DFT results

At the HSE level, lanthanum zirconate (La$_{2}$Zr$_{2}$O$_{7}$) (space group Cmc2$_{1}$) shows a calculated band gap of 5.34 eV.
At the r²SCAN level, Ca$_{5}$LaGa$_{6}$ intermetallic (space group Cmmm) shows an interband ε2 (3 eV) of 8.8 and an interband ε2 (5 eV) of 4.3.
At the HSE level, CaGeBr4 (space group C2) shows a calculated least direct gap of 3.85 eV and a calculated band gap with spin-orbit coupling of 3.55 eV.
At the r²SCAN+rVV10 level, Ag2 Al1 Se4 Te1 (space group P1) shows a calculated band gap of 0.00 eV.